At the r²SCAN+rVV10 level, Tl5Ag3(P2S6)2 (space group C2/c) shows a minimum P–S interatomic distance of 2.02 Å, a minimum Ag–S interatomic distance of 2.51 Å and a minimum Tl–S interatomic distance of 3.11 Å. According to r²SCAN+rVV10, Na6CaBr8 (space group Fm-3m) has a minimum Ca–Br interatomic distance of 2.88 Å and a minimum Na–Br interatomic distance of 2.95 Å. According to r²SCAN+U+rVV10, K2NiBr6 (space group Fm-3m) has a minimum Ni–Br interatomic distance of 2.43 Å and a minimum K–Br interatomic distance of 3.54 Å. At the DFT (r2SCAN) level, Hf4ZnSnC2 (space group P-6m2) shows a minimum Hf–C interatomic distance of 2.27 Å, a minimum Hf–Zn interatomic distance of 2.96 Å and a minimum Hf–Sn interatomic distance of 3.07 Å. According to DFT (r2SCAN), SrCaSn (space group P21/m) has a minimum Ca–Sn interatomic distance of 3.17 Å and a minimum Sr–Sn interatomic distance of 3.51 Å. According to DFT (r2SCAN), WRu3 (space group Pmm2) has a first-neighbor distance r(Ru–Ru) of 2.67 Å and a minimum W–Ru interatomic distance of 2.68 Å. At the DFT (r2SCAN) level, K3SmSi2O7 (space group P63/mcm) shows a minimum Si–O interatomic distance of 1.62 Å, a minimum Sm–O interatomic distance of 2.30 Å and a minimum K–O interatomic distance of 2.76 Å. At the DFT (r2SCAN) level, LaSc2NiRh2Sn3 (space group Amm2) shows a minimum Ni–Sn interatomic distance of 2.59 Å, a minimum Rh–Sn interatomic distance of 2.69 Å, a minimum Sc–Rh interatomic distance of 2.88 Å and a minimum La–Rh interatomic distance of 2.95 Å. At the DFT (r2SCAN) level, Ba2MgAg (space group Cmcm) shows a minimum Mg–Ag interatomic distance of 2.87 Å and a minimum Ba–Ag interatomic distance of 3.57 Å. At the r²SCAN+rVV10 level, Rb2TlBr5 (space group I4mm) shows a minimum Tl–Br interatomic distance of 2.59 Å and a minimum Rb–Br interatomic distance of 3.66 Å. At the DFT (r2SCAN) level, Sc6Si2SeS3 (space group C2/m) shows a minimum Sc–Si interatomic distance of 2.61 Å, a minimum Sc–S interatomic distance of 2.62 Å and a minimum Sc–Se interatomic distance of 2.74 Å. At the r²SCAN+rVV10 level, C14H11N2NdO11 (space group P-1) shows a minimum H–O interatomic distance of 0.97 Å, a minimum H–C interatomic distance of 1.08 Å, a minimum C–O interatomic distance of 1.22 Å, a minimum N–C interatomic distance of 1.33 Å, a first-neighbor distance r(C–C) of 1.38 Å and a minimum Nd–O interatomic distance of 2.42 Å. At the DFT (r2SCAN) level, Fe2MnAl (space group F-43m) shows a minimum Fe–Al interatomic distance of 2.54 Å, a first-neighbor distance r(Fe–Fe) of 2.54 Å and a minimum Fe–Mn interatomic distance of 2.54 Å. At the r²SCAN+U+rVV10 level, CsBiCo2Br8 (space group R-3) shows a minimum Co–Br interatomic distance of 2.34 Å, a minimum Bi–Br interatomic distance of 2.87 Å and a minimum Cs–Br interatomic distance of 3.85 Å. At the DFT (r2SCAN) level, Zr6Rh5Au (space group Immm) shows a minimum Zr–Rh interatomic distance of 2.72 Å and a minimum Zr–Au interatomic distance of 2.88 Å. At the DFT (r2SCAN) level, Ta2Nb3In (space group P4/mmm) shows a minimum Ta–Nb interatomic distance of 2.83 Å and a minimum Nb–In interatomic distance of 2.95 Å.